{"formula": "ordered Si₀.₅Ge₀.₅", "sg": "Pmna", "xc": "DFT-PBE", "bulk modulus [GPa]": 75}